Computed values

| formula | symmetry | theory | result |
|---|---|---|---|
| Hf3Bi | No. 82 | r²SCAN, with independent particles | imaginary part of the film's refractive index at 193 nm 2.36; n_film(193 nm) 1.86; film thickness required to reach an optical density of 3 at 193 nm 45 nm |
| CaDy3Ni6P6O2 | No. 51 | r²SCAN, with independent particles | imaginary part of the film's refractive index at 193 nm 1.44; n_film(193 nm) 2.17 |
| CaBiO2Cl | No. 62 | r²SCAN with the gap of HSE06, with independent particles | imaginary part of the film's refractive index at 193 nm 0.80; n_film(193 nm) 2.41 |
| Pd5Au2O8 | No. 2 | r²SCAN with the gap of HSE06, with independent particles | imaginary part of the film's refractive index at 193 nm 1.41; n_film(193 nm) 2.37 |
| ZnMnSe2 | I-42d | r²SCAN with the gap of HSE06, with independent particles | imaginary part of the film's refractive index at 193 nm 1.32; n_film(193 nm) 2.17 |
| MgHfN2 | No. 141 | r²SCAN with the gap of HSE06, with independent particles | imaginary part of the film's refractive index at 193 nm 1.11; n_film(193 nm) 2.50 |
| HfW2O8 | No. 15 | r²SCAN+U with the gap of HSE06, with independent particles | imaginary part of the film's refractive index at 193 nm 1.34; n_film(193 nm) 2.46 |
| wolframite-type GaTaO4 | - | r²SCAN with the gap of HSE06, with independent particles | imaginary part of the film's refractive index at 193 nm 0.68; n_film(193 nm) 3.03 |